{"formula": "rutile-type RuO2(100) deposited on trigonal SiTe2(01-11)", "xc": "r2SCAN+rVV10", "work of separation [J/m²]": 1.34, "shortest distance across [Å]": 1.63, "contact potential [eV]": 1.07}